Simulation summary

crystal; space group; system; method; remark; result
LaAu2AgAl2; P-3m1; -; DFT (r2SCAN); -; E_f -0.6 eV atom⁻¹
trigonal ordered Hg0.5Zn0.5Te; P3m1, trigonal; -; DFT (PBEsol); -; E_f -0.2 eV atom⁻¹
Ti3MoIr2; Cmmm; +1% biaxial strain in the (001) plane; DFT (r2SCAN); -; "density of states within about 0.2 eV of the Fermi energy 0.330 states/eV per atom; ΔE vs. the undeformed cell 3.438 meV per atom; average in-plane stress (tensile positive) 3.946 GPa"
cubic K2TiTeO6; Fm-3m, cubic; -; DFT (PBEsol); -; theoretical minimum direct band gap 1.412 eV
tetragonal ScHfCu2; I4/mmm, tetragonal; -; hybrid DFT (HSE06); doubtful: it includes the strain energy of another functional's geometry; E_f -0.1 eV atom⁻¹
rhombohedral Sr4SnTe5; R-3m, rhombohedral; -; hybrid DFT (HSE06); -; conduction-band effective mass 0.27 m₀
Cs2AuInH6; Cm; -; hybrid DFT (HSE06); -; "theoretical minimum direct band gap 4.902 eV; harmonic mean of the directional hole effective masses 1.553 m₀; GH 3.50 GPa; isotropic Young's modulus in the Voigt–Reuss–Hill (VRH) scheme 9.04 GPa; Poisson's ratio νH in the Hill approximation 0.292; longitudinal wave velocity of the polycrystalline aggregate 1.692 km/s"
Na2InGaS4; I-4; -; SCAN; -; theoretical minimum direct band gap 2.782 eV